According to r²SCAN, hexagonal LaYIn₆ intermetallic in P6̄m2, No. 187 has a width of the photon-energy range with hyperbolic dispersion of 0.00 eV and a mean imaginary part of the interband dielectric function from 800 to 2500 nm of 60. At the r²SCAN level, Au3In3Sb in R-3 shows a width of the photon-energy range with hyperbolic dispersion of 0.00 eV and a mean imaginary part of the interband dielectric function from 800 to 2500 nm of 67. At the r²SCAN level, orthorhombic La₄Pd₃Ga intermetallic in Pmm2, No. 25 shows a width of the photon-energy range with hyperbolic dispersion of 0.00 eV and a mean imaginary part of the interband dielectric function from 800 to 2500 nm of 39. At the r²SCAN level, tetragonal MnFe₂Zn intermetallic in P4/mmm, No. 123 shows a width of the photon-energy range with hyperbolic dispersion of 0.00 eV and a mean imaginary part of the interband dielectric function from 800 to 2500 nm of 26.